DFT results

rhombohedral AlInZn₃O₆ [R3m, rhombohedral], (0001) plane strained biaxially by -3%, remaining dimensions unchanged / DFT-LDA / calculated direct gap E_g,dir: 1.358 eV
monoclinic BiGaTe₄ [P2/m, monoclinic] / PBE+D3(BJ) / density of states N(E) averaged over approximately E_F ± 0.4 eV: 0.459 states/eV per atom
BaMg2Bi2 [P-3m1] / MACE-MPA-0 (machine-learned potential) / elastic modulus C44: 23.59 GPa / Poisson's ratio ν_H in the Hill approximation: 0.256 / longitudinal wave velocity of the polycrystalline aggregate: 3.236 km s⁻¹ / polycrystalline shear wave velocity: 1.854 km s⁻¹ / elastic-constant Debye temperature T_D: 188.1 K
rhombohedral double perovskite TaBiBa₂O₆, ε_biax = -3% in the (101̄0) plane / DFT (PBEsol) / ΔE vs. the undeformed cell: 16.62 meV atom⁻¹ / avg. in-plane stress (+ = tension): -6.052 GPa
monoclinic MoNbCN [C2, monoclinic], ε_biax = -3% in the (001) plane / WC / calculated E_g: 0.00 eV
orthorhombic NiCo₂NbSi₂ [Pmn2₁, orthorhombic] / SevenNet-l3i5 (machine-learned potential) / atomic volume: 12.3 Å³/atom
monoclinic MoVHfSi₆ [P2, monoclinic] / MS2 / calculated E_g: 0.00 eV
CoAg2Cu [Pmm2], at 3 GPa / DFT (PBEsol) / a-axis lattice constant: 2.645 Å / b lattice parameter: 4.408 Å / c: 4.690 Å / D_calc: 10.27 g cm⁻³ / mean nearest-neighbour distance: 2.613 Å / shortest Co–neighbor distance in the first coordination shell: 2.618 Å